Simulation summary

With SCAN+rVV10, we obtain for a Re substitutional on Si (Re_Si) in tetragonal yttrium disilicide (1/20 substitution) a density of states within about 0.4 eV of the Fermi energy of 0.427 states/eV per atom. With r²SCAN, we obtain for a neutral Cd vacancy (next to 2 Se and 2 Te) in Cd2HgSeTe2 [Cm] (36-atom cell) an avg. 1NN radial relaxation around the defect (+ outward, − inward) of -0.195 Å and a largest displacement magnitude among host-lattice atoms of 0.315 Å. Calculations on a neutral Zr-on-Hf antisite defect (Zr_Hf) in Co₆Hf₂ZrSi₆ [C2/m] (30-atom host supercell) with AM05 yield a density of states within about 0.4 eV of the Fermi energy of 0.577 states/eV per atom. Calculations on a neutral Pb monovacancy (V_Pb) (next to 2 Se and 4 Te) in Pb₃Sn₃SeTe₅ [P2/m] (relative to the pure elements, supercell of 24 atoms) with r²SCAN yield an E_f of 1.2 eV. Calculations on the (100) surface of Rb₂NaMnF₆ [I4/mmm] (film thickness 11.7 Å) with PBEsol yield a valence band maximum below the vacuum level of 4.7 eV. Calculations on the (010) surface of Mg₂CdS₂Se [Cmc2₁] (film thickness 10.7 Å) with MS0 yield a valence band maximum below the vacuum level of 6.4 eV. With PBEsol, we obtain for the (110) surface of WPt₂Ge₃ [Pmc2₁] (film thickness 10.1 Å) a surface energy σ of 1.7 J/m². With MS2, we obtain for a sheet of Nb₂Mo₂O₁₁ [R3̄m] (2-layer stack) an average electron effective mass of 0.56 m0.